Relaxed structures from a DFT study of these cases:
- the reaction Fe* + CH3CN(g) → Fe(CH3CN)* at a top Fe atom (originally bonded to 5 Cl) on FeCl2(10-14)
- the reaction Fe(CH3CN)* + 2 Cl* → Fe vacancy + FeCl2(CH3CN)(g) at a top Fe atom (originally bonded to 5 Cl) on FeCl2(10-14)
- the reaction Fe* + 2 Cl* → Fe vacancy + FeCl2(g) at a top Fe atom (originally bonded to 5 Cl) on FeCl2(10-14)
- the reaction Fe* + 2 Cl* + CH3CN(g) → Fe vacancy + FeCl2(CH3CN)(g) at a top Fe atom (originally bonded to 5 Cl) on FeCl2(10-14)
- the etch reaction FeCl2(s) + CH3CN(g) → FeCl2(CH3CN)(g) of bulk FeCl2 (C2/m)
- a top Fe atom (originally bonded to 5 Cl) carrying 1 CH3CN on FeCl2(10-14)

They can include metastable forms and reference structures, such as a clean host or a free molecule. Learned potentials proposed many of the starting structures, and made any amorphous part.

A slab (2 C, 48 Cl, 24 Fe, 3 H and 1 N atoms, net moment 96 μB), relaxed in r2SCAN+rVV10 with the first 18 atoms held:
78
Lattice="12.7054 0 0 4.7494 11.7843 0 0 0 27.5" pbc="T T F"
Cl 12.694 0.236 6
Cl 2.897 2.197 6.006
Cl 5.807 4.163 6.002
Cl 8.714 6.128 6.001
Cl 11.624 8.093 6
Cl 14.535 10.052 6.007
Cl 7.803 0.85 6.391
Cl 10.709 2.814 6.392
Cl 13.62 4.779 6.391
Cl 3.822 6.742 6.392
Cl 6.731 8.708 6.392
Cl 9.64 10.672 6.392
Fe 10.369 0.434 6.54
Fe 13.275 2.403 6.539
Fe 3.48 4.364 6.538
Fe 6.388 6.33 6.539
Fe 9.296 8.295 6.538
Fe 12.207 10.258 6.539
Cl 10.177 0.482 8.925
Fe 7.789 0.959 8.864
Cl 5.41 1.412 8.888
Cl 13.08 2.442 8.924
Fe 10.699 2.919 8.867
Cl 8.318 3.375 8.903
Cl 3.282 4.419 8.92
Fe 13.604 4.885 8.865
Cl 11.221 5.335 8.904
Cl 6.183 6.377 8.918
Fe 3.798 6.865 8.86
Cl 14.12 7.304 8.9
Cl 9.101 8.342 8.917
Fe 6.709 8.814 8.877
Cl 4.334 9.287 8.904
Cl 12.018 10.303 8.918
Fe 9.633 10.778 8.852
Cl 7.234 11.236 8.914
Cl 2.908 1.882 11.334
Cl 14.516 9.709 11.35
Cl 9.646 10.838 11.337
Cl 7.787 1.017 11.361
Fe 5.339 1.43 11.386
Cl 10.696 2.978 11.369
Fe 8.26 3.386 11.396
Cl 5.809 3.826 11.355
Cl 13.6 4.947 11.364
Fe 11.163 5.348 11.398
Cl 8.702 5.781 11.367
Cl 3.799 6.926 11.35
Fe 14.065 7.326 11.401
Cl 11.597 7.741 11.363
Cl 6.719 8.847 11.358
Fe 4.296 9.315 11.394
Fe 7.191 11.259 11.388
Cl 4.76 11.667 11.564
Fe 2.93 2.02 13.72
Fe 5.835 3.992 13.739
Fe 8.748 5.944 13.747
Fe 11.641 7.922 13.742
Fe 14.545 9.891 13.724
Cl 7.253 11.263 13.802
Cl 5.285 1.487 13.873
Cl 8.175 3.437 13.884
Cl 11.078 5.393 13.887
Cl 13.965 7.349 13.88
Cl 4.147 9.215 13.878
Fe 4.806 11.714 14.149
Cl 10.457 0.311 14.291
Cl 13.441 2.269 14.322
Cl 3.614 4.274 14.274
Cl 12.31 10.149 14.283
Cl 6.53 6.228 14.354
Cl 9.417 8.177 14.352
N 5.247 11.101 16.114
C 5.826 10.255 16.64
H 7.567 9.148 16.744
H 6.07 8.217 16.935
C 6.57 9.154 17.19
H 6.655 9.243 18.273

A slab (2 C, 48 Cl, 24 Fe, 3 H and 1 N atoms, net moment 96 μB), relaxed in r2SCAN+rVV10 with the first 18 atoms held:
78
Lattice="12.7054 0 0 4.7494 11.7843 0 0 0 27.5" pbc="T T F"
Cl 12.694 0.236 6
Cl 2.897 2.197 6.006
Cl 5.807 4.163 6.002
Cl 8.714 6.128 6.001
Cl 11.624 8.093 6
Cl 14.535 10.052 6.007
Cl 7.803 0.85 6.391
Cl 10.709 2.814 6.392
Cl 13.62 4.779 6.391
Cl 3.822 6.742 6.392
Cl 6.731 8.708 6.392
Cl 9.64 10.672 6.392
Fe 10.369 0.434 6.54
Fe 13.275 2.403 6.539
Fe 3.48 4.364 6.538
Fe 6.388 6.33 6.539
Fe 9.296 8.295 6.538
Fe 12.207 10.258 6.539
Cl 10.177 0.484 8.924
Fe 7.791 0.959 8.862
Cl 5.409 1.408 8.885
Cl 13.079 2.446 8.923
Fe 10.697 2.923 8.864
Cl 8.315 3.375 8.896
Cl 3.284 4.424 8.92
Fe 13.605 4.886 8.861
Cl 11.222 5.34 8.896
Cl 6.185 6.381 8.921
Fe 3.803 6.869 8.864
Cl 14.126 7.305 8.896
Cl 9.099 8.342 8.919
Fe 6.71 8.817 8.88
Cl 4.337 9.285 8.911
Cl 12.013 10.304 8.919
Fe 9.629 10.777 8.858
Cl 7.237 11.23 8.92
Cl 2.908 1.874 11.307
Cl 5.803 3.828 11.337
Cl 8.702 5.783 11.342
Cl 11.602 7.747 11.346
Cl 14.516 9.712 11.333
Cl 7.781 1.021 11.36
Fe 5.338 1.432 11.38
Cl 10.691 2.984 11.361
Fe 8.256 3.39 11.392
Cl 13.599 4.952 11.358
Fe 11.16 5.353 11.389
Cl 3.8 6.939 11.366
Fe 14.063 7.328 11.395
Cl 6.715 8.859 11.377
Fe 4.291 9.321 11.413
Cl 9.637 10.839 11.352
Fe 7.191 11.258 11.411
Cl 4.756 11.677 11.507
Fe 2.91 2.072 13.683
Fe 5.831 4.018 13.715
Fe 8.735 5.989 13.718
Fe 11.64 7.945 13.723
Fe 14.538 9.914 13.699
Cl 5.258 1.505 13.861
Cl 8.162 3.454 13.875
Cl 11.061 5.409 13.873
Cl 13.96 7.363 13.873
Cl 4.137 9.293 13.921
Cl 7.185 11.316 13.85
Fe 0.013 0.005 14.056
Cl 10.4 0.387 14.135
Cl 13.398 2.379 14.15
Cl 3.613 4.294 14.291
Cl 6.514 6.253 14.287
Cl 9.418 8.212 14.298
Cl 12.319 10.162 14.31
N 4.951 11.657 16.108
C 4.977 11.707 17.255
C 0.253 -0.001 18.694
H 0.753 0.916 19.008
H 11.938 0.002 19.076
H 5.534 10.925 19.104

A molecule (2 C, 2 Cl, 1 Fe, 3 H and 1 N atoms, net moment 4 μB), relaxed in r2SCAN+rVV10:
9
pbc="F F F"
Fe -0.815 -2.358 -0.585
Cl -2.589 -2.111 -1.782
Cl 0.5 -3.947 0.028
N -0.114 -0.558 -0.086
C 0.213 0.513 0.181
C 0.622 1.856 0.499
H 0.882 2.392 -0.414
H 1.492 1.831 1.156
H -0.189 2.382 1.003
